When Ba2Ge5Si3O18 in P-6, No. 174 is calculated with DD-r2SCANH with spin-orbit coupling, the minimum direct energy gap less the fundamental gap with the dielectric-dependent hybrid DD-r²SCANH is 0.20 eV. When Hf2TaMn3 in P-3m1, No. 164 is calculated with r2SCAN, the highest magnetic moment on any atom is 0.89 μ_B, the net magnetization is 0.18 T, the Fermi-level spin polarization magnitude is 74 % and the E(lowest non-FM order) − E(FM) is 10 meV per magnetic atom. When CuGeAsTe in Pmn21 is calculated with r2SCAN, the atomic volume is 24 A^3/atom. We ran r2SCAN+rVV10 on Bi7PtSb24Se48 in P1 and found that its bulk modulus is 27 GPa.